1. Si (silicon) (Fd3̄m, cubic), H interstitial at the 30° Shockley partial dislocation, Burgers vector 1/6⟨112⟩, line along ⟨110⟩, glide plane (111), core structure: glide set, with its core atoms paired along the line, one defect per 15.4 Å of line: HSE06 on r2SCAN geometries (remark: the same calculation in r2SCAN missed its lab check) binding energy to the dislocation (positive if they attract, Fermi level 0.16 eV above the valence band) 0.58 eV, binding energy to the dislocation (positive if they attract, Fermi level 1.11 eV above the valence band) 0.64 eV